| Crystal | Space group | System | Functional | Remark | Result |
|---|---|---|---|---|---|
| FeCo2In | P4/mmm | - | PBEsol+DMFT | - | max. long-lived d moment (PM state) 2.581 Bohr magnetons; maximum short-time (τ = 0) d-shell moment 2.773 Bohr magnetons |
| FeCoPt | Pnma, orthorhombic | - | PBEsol+DMFT | - | max. long-lived d moment (PM state) 2.219 Bohr magnetons; maximum short-time (τ = 0) d-shell moment 2.613 Bohr magnetons |
| ZrTiIr6 | Fm-3m | +0.8% uniaxial strain along [001] | PBEsol+DMFT | - | max. long-lived d moment (PM state) 0.011 Bohr magnetons; maximum short-time (τ = 0) d-shell moment 1.562 Bohr magnetons; quasiparticle mass renormalisation 1.010 |
| PdCoCu4 | Pmmm, orthorhombic | - | PBEsol+DMFT | - | max. long-lived d moment (PM state) 1.328 Bohr magnetons; maximum short-time (τ = 0) d-shell moment 1.710 Bohr magnetons; quasiparticle mass renormalisation 4.010 |
| Mg2HfZrRh2Ga2 | P-4m2 | - | PBEsol+DMFT | - | max. long-lived d moment (PM state) 0.074 Bohr magnetons; maximum short-time (τ = 0) d-shell moment 1.177 Bohr magnetons; quasiparticle mass renormalisation 1.054 |
| CrPt2Sn | Fm-3m, cubic | - | PBEsol+DMFT | not the ground state | max. long-lived d moment (PM state) 4.128 Bohr magnetons; maximum short-time (τ = 0) d-shell moment 4.244 Bohr magnetons |
| TaCoTe5 | Cmcm | - | PBEsol+DMFT | - | max. long-lived d moment (PM state) 0.124 Bohr magnetons; maximum short-time (τ = 0) d-shell moment 1.319 Bohr magnetons; quasiparticle mass renormalisation 1.103 |
| Ti2Fe2Ir2SnAl | P-4m2, tetragonal | - | PBEsol+DMFT | - | max. long-lived d moment (PM state) 0.757 Bohr magnetons; maximum short-time (τ = 0) d-shell moment 1.809 Bohr magnetons; quasiparticle mass renormalisation 2.065 |
| SrCa3Rh2Ag2N2 | Fmmm, orthorhombic | - | PBEsol+DMFT | - | max. long-lived d moment (PM state) 0.077 Bohr magnetons; maximum short-time (τ = 0) d-shell moment 1.160 Bohr magnetons; quasiparticle mass renormalisation 1.052 |
| Ti2Se | P63/mmc, hexagonal | at the lattice parameters of Hf2Se | PBEsol+DMFT | - | max. long-lived d moment (PM state) 0.199 Bohr magnetons; maximum short-time (τ = 0) d-shell moment 1.665 Bohr magnetons; quasiparticle mass renormalisation 1.304 |
| WV2MoSe8 | Cm, monoclinic | (100) plane strained biaxially by -2.4% | PBEsol+DMFT | - | max. long-lived d moment (PM state) 0.323 Bohr magnetons; maximum short-time (τ = 0) d-shell moment 1.812 Bohr magnetons |
| Mn2Ni2Al7 | C2/m | - | PBEsol+DMFT | - | max. long-lived d moment (PM state) 0.516 Bohr magnetons; maximum short-time (τ = 0) d-shell moment 1.980 Bohr magnetons; quasiparticle mass renormalisation 1.442 |